When wurtzite-type Al0.67Sc0.33N with lutetium substituted on 16.7% of the cation sites (stress-free, one quasi-random Al24Sc16Lu8N48 cell, single domain) is calculated with r2SCAN+rVV10 (remark: this method missed its lab check), the piezoelectric coefficient d33 is 53.4 pm/V, the piezoelectric coefficient d31 is -19.1 pm/V, the piezoelectric coefficient d15 is -1.8 pm/V and the effective piezoelectric coefficient d33,f of a clamped film along c is 20.18 pm/V.
When Li and Al co-doped wurtzite ZnO (8.33% and 8.33% of cation sites, respectively) (stress-free, one quasi-random Zn40Li4Al4O48 cell, single domain) is calculated with r2SCAN (remark: the same calculation in r2SCAN+rVV10 missed its lab check), the piezoelectric coefficient d33 is 12.0 pm/V, the piezoelectric coefficient d31 is -5.8 pm/V, the piezoelectric coefficient d15 is -11.8 pm/V and the effective piezoelectric coefficient d33,f of a clamped film along c is 6.16 pm/V.
When wurtzite Al0.83Sc0.17N:O with 6.25% anion-site substitution and 2.08% of cation sites vacant for charge compensation (stress-free, one quasi-random Al39Sc8N45O3 cell, single domain) is calculated with PBEsol (remark: the same calculation in r2SCAN+rVV10 missed its lab check), the piezoelectric coefficient d33 is 15.2 pm/V, the piezoelectric coefficient d31 is -5.5 pm/V, the piezoelectric coefficient d15 is -3.0 pm/V and the effective piezoelectric coefficient d33,f of a clamped film along c is 9.74 pm/V.
We ran r2SCAN on charge-compensated wurtzite Ga0.75Sc0.25N with 2.08% of the cation sites and 2.08% of the N sites vacant (stress-free, one quasi-random Ga35Sc12N47 cell, single domain) (remark: the same calculation in r2SCAN+rVV10 missed its lab check) and found that its piezoelectric coefficient d33 is 7.4 pm/V, its piezoelectric coefficient d31 is -2.8 pm/V, its piezoelectric coefficient d15 is -3.2 pm/V and its effective piezoelectric coefficient d33,f of a clamped film along c is 5.20 pm/V.
When wurtzite GaN with Ca on 4.17% of the cation sites and Ti on 4.17% of the cation sites (stress-free, one quasi-random Ga44Ca2Ti2N48 cell, single domain) is calculated with HSE06 (remark: the same calculation in r2SCAN+rVV10 missed its lab check), the piezoelectric coefficient d33 is 3.3 pm/V, the piezoelectric coefficient d31 is -1.6 pm/V, the piezoelectric coefficient d15 is -3.0 pm/V and the effective piezoelectric coefficient d33,f of a clamped film along c is 2.39 pm/V.
We ran LDA on Y–Ce co-doped polar o-phase HfO2 (Pca2_1) with Y on 12.5% and Ce on 6.25% of cation sites, compensated by vacancies on 3.12% of O sites (stress-free, one quasi-random Hf26Y4Ce2O62 cell, single domain, axis 1 the long one and 3 along the polarization as counted from fluorite) (remark: not checked against measurements; the polar phase is strongly distorted) and found that its piezoelectric coefficient d33 is -1.2 pm/V, its piezoelectric coefficient d31 is 1.1 pm/V, its piezoelectric coefficient d32 is -2.0 pm/V, its piezoelectric coefficient d15 is 5.6 pm/V, its piezoelectric coefficient d24 is 6.6 pm/V and its effective piezoelectric coefficient d33,f of a clamped film along c is -1.58 pm/V.
When polar Pca2₁ ZrO2 with cation-site fractions of 3.12% Mg and 3.12% W (stress-free, one quasi-random Zr30MgWO64 cell, single domain, axis 1 the long one and 3 along the polarization as counted from fluorite) is calculated with LDA (remark: not checked against measurements), the piezoelectric coefficient d33 is -3.5 pm/V, the piezoelectric coefficient d31 is -1.6 pm/V, the piezoelectric coefficient d32 is -2.7 pm/V, the piezoelectric coefficient d15 is -2.4 pm/V, the piezoelectric coefficient d24 is 9.3 pm/V and the effective piezoelectric coefficient d33,f of a clamped film along c is -4.92 pm/V.
When polar Pca2₁ HfO2 with cation-site fractions of 12.5% Sc and 12.5% Ta (stress-free, one quasi-random Hf24Sc4Ta4O64 cell, single domain, axis 1 the long one and 3 along the polarization as counted from fluorite) is calculated with PBEsol (remark: not checked against measurements), the piezoelectric coefficient d33 is -1.8 pm/V, the piezoelectric coefficient d31 is -3.7 pm/V, the piezoelectric coefficient d32 is -1.9 pm/V, the piezoelectric coefficient d15 is -3.5 pm/V, the piezoelectric coefficient d24 is 7.7 pm/V and the effective piezoelectric coefficient d33,f of a clamped film along c is -3.51 pm/V.
When wurtzite-type Al0.67Sc0.33N with gallium substituted on 16.7% of the cation sites (stress-free, one quasi-random Al24Sc16Ga8N48 cell, single domain) is calculated with PBEsol (remark: the same calculation in r2SCAN+rVV10 missed its lab check), the piezoelectric coefficient d33 is 23.5 pm/V, the piezoelectric coefficient d31 is -8.6 pm/V, the piezoelectric coefficient d15 is -2.9 pm/V and the effective piezoelectric coefficient d33,f of a clamped film along c is 12.31 pm/V.
When wurtzite ZnO doped with Y (8.33% of cation sites), charge-compensated by cation vacancies (4.17% of cation sites) (stress-free, one quasi-random Zn42Y4O48 cell, single domain) is calculated with HSE06 (remark: the same calculation in r2SCAN+rVV10 missed its lab check; uncertain, as one strain is very soft; functionals disagree widely), the piezoelectric coefficient d33 is 6.2 pm/V.
When Mg-substituted polar orthorhombic Hf0.5Zr0.5O2 with Mg on 3.12% of cation sites, having compensating vacancies on 1.56% and uncompensated vacancies on 3.12% of its O sites (stress-free, one quasi-random Zr16Hf15MgO61 cell, single domain, axis 1 the long one and 3 along the polarization as counted from fluorite) is calculated with HSE06 (remark: not checked against measurements), the piezoelectric coefficient d33 is -1.7 pm/V, the piezoelectric coefficient d31 is -1.8 pm/V, the piezoelectric coefficient d32 is -1.6 pm/V, the piezoelectric coefficient d15 is 0.0 pm/V, the piezoelectric coefficient d24 is 11.5 pm/V and the effective piezoelectric coefficient d33,f of a clamped film along c is -2.64 pm/V.
We ran r2SCAN on wurtzite AlN with In on 12.5% of the cation sites and La on 12.5% of the cation sites (stress-free, one quasi-random Al36In6La6N48 cell, single domain) (remark: the same calculation in r2SCAN+rVV10 missed its lab check) and found that its piezoelectric coefficient d33 is 7.5 pm/V, its piezoelectric coefficient d31 is -3.3 pm/V, its piezoelectric coefficient d15 is -6.2 pm/V and its effective piezoelectric coefficient d33,f of a clamped film along c is 5.17 pm/V.